Computed values

Q: What does r²SCAN + SOC give for silver indium tungstate [No. 13]?
A: The spin-orbit-induced spin splitting in the valence band is 0.00 meV, the valence-band spin-splitting constant is 0.00 eV Å, the spin splitting ΔCB is 0.00 meV and the spin-splitting parameter α of the conduction band is 0.00 eV Å.